Calculated properties

* Mo3Nb4Pt in Pmmm, #47, +1.5% equibiaxial strain in (001): r2SCAN+SOC density of states N(E) averaged over approximately E_F ± 0.2 eV 0.655 states/eV per atom, elastic strain energy 7.148 meV per atom, average in-plane normal stress (+ tensile, − compressive) 4.488 GPa
* Br3CsPb in Cmcm, #63, biaxially strained by +3.6% in the (010) plane, cell otherwise fixed: DFT-PBEsol lowest zone-center optical phonon frequency (negative if imaginary) 18.33 cm⁻¹, one-third of the trace of the high-frequency dielectric tensor 4.072, mean long-wavelength refractive index 2.018
* SeTa2 in P4/nmm, #129, +1.6% uniaxial strain parallel to [100]: DFT-r2SCAN density of states N(E) averaged over approximately E_F ± 0.2 eV 0.571 states/eV per atom
* NaC in Immm: DFT (LDA) (remark: doubtful: it includes the strain energy of another functional's geometry) ΔE_f 0.33 eV atom⁻¹ [observed: Na2C2 (I41/acd): formation enthalpy = 17.16 kJ/mol (298 K)]
* KRbSe in P42/mmc, #131: GW (G0W0@HSE06) calculated min. direct gap 3.791 eV
* half-Heusler TiIrAs in F-43m, +1% biaxial strain in the (001) plane: DFT-HSE06 calculated energy gap 1.44 eV
* Au2MgO4Si in C2/m, #12: MACE-MPA-0+D3(BJ) (machine-learned potential) ΔE_f -1.82 eV atom⁻¹
* AsCdInS in R3m, #160, -1.5% uniaxial strain parallel to [0001]: MACE-MPA-0 (machine-learned potential) volume 27.9 A^3/atom
* NbS in P-6m2, #187, +2% equibiaxial strain in (10-10): r2SCAN+rVV10 density of states N(E) averaged over approximately E_F ± 0.2 eV 0.620 states/eV per atom, average electron speed at the Fermi level 5.734 10⁵ m/s, elastic strain energy 13.46 meV per atom, average in-plane normal stress (+ tensile, − compressive) 6.995 GPa
* SbSiTi in P4/nmm, #129: DFT (LDA) density of states N(E) averaged over approximately E_F ± 0.2 eV 0.462 states/eV per atom
* BiCaIO2 in I4mm, #107: DFT-r2SCAN energy at which optical absorption first reaches 10 per micrometre 3.246 eV, optical reflectance for 589 nm light 17.46 %, RI at 589 nm 2.436, optical extinction coefficient at a wavelength of 589 nm 0.000, RI at 193 nm 2.373, optical extinction coefficient at a wavelength of 193 nm 1.781
* Y2AgAuTe in P-6m2, at 6 GPa: DFT-HSE06 lowest zone-center optical phonon frequency (negative if imaginary) 50.00 cm⁻¹